Computed values

Calculations on monoclinic Ta2W3CrN6 (C2/m, monoclinic) with r2SCAN meta-GGA yield a theoretical E_gap of 0.00 eV.